Computed values

1. InAs (space group #216), under (111)[11$\bar{2}$] shear, all other stress components relaxed: r2SCAN d$_{min}$(In–As) at peak stress (neighbor pairs of the unstrained lattice) 2.63 Å, d$_{max}$(In–As) at peak stress over pairs that are neighbors at zero strain 2.71 Å